First-principles data

r²SCAN+rVV10 run on (100) LiF, ligand transfer F* + Hhfac → hfac* + HF, which hands hfac to a top Li atom (originally bonded to 5 F), A = 1.18 nm² per surface cell (remark: not checked against measurements; the product has a lower form) finished: reaction energy (from the separated reactants to the separated products) = 1.11 eV
RPBE//rev-vdW-DF2 run on reaction AlBr₂* → AlBr* + Br* on Al-terminated D023-ZrAl₃(110) (remark: this method puts whole depositions too far uphill) finished: reaction energy (each species adsorbed separately) = -0.01 eV
optB88-vdW//rev-vdW-DF2 run on H₂* → 2 H* on H-precovered Ir(211) (9.1 H/nm²), lateral cell area: 1.09 nm² (remark: not checked against measurements) finished: reaction energy (each species adsorbed separately) = -0.66 eV
r²SCAN+rVV10//rev-vdW-DF2 run on step MoI₄* + Si* -> MoI₃* + SiI* over Mo/Si-terminated tetragonal-phase MoSi₂(110) (remark: this method puts whole depositions too far uphill) finished: reaction energy (each species adsorbed separately) = 0.93 eV
rev-vdW-DF2 run on reaction HfCpNCl* → HfCpCl* + N* on Hf/N-terminated HfN(100) (remark: this method puts whole depositions too far uphill) finished: reaction energy (each species adsorbed separately) = 2.13 eV
RPBE//rev-vdW-DF2 run on bond scission in CH₃OH* to give CH₃* and OH* on Mo(110) with a pre-existing PF₃ adlayer of density 3.6 nm⁻², lateral cell area: 1.12 nm² (remark: not checked against measurements) finished: reaction energy (each species adsorbed separately) = -1.82 eV
optB88-vdW//rev-vdW-DF2 run on reaction HCl* → Cl* + H* on Al/Cu-terminated η2-CuAl(001) (axes b < c < a) (remark: not checked against measurements) finished: reaction energy (each species adsorbed separately) = -1.81 eV
RPBE//rev-vdW-DF2 run on Rh(CH₂CHCHCH₂)(a) → Rh(a) + CH₂CHCHCH₂(a) on the (100) face of rhodium (remark: this method puts whole depositions too far uphill) finished: reaction energy (each species adsorbed separately) = -0.02 eV